Simulation summary

| compound | symmetry | method | result |
|---|---|---|---|
| TiVIrAl | F-43m | r2SCAN | atomic volume 14.5 A^3/atom |
| NpTb2Rb2S6 | C2/m, No. 12 | r²SCAN+rVV10 shifted to the HSE06 gap | refractive index at 589 nm normal to the ab plane 2.04; index of refraction at 4° to the a-axis for a wavelength of 589 nm 2.22; n (λ = 589 nm, E at 4° to b) 2.23 |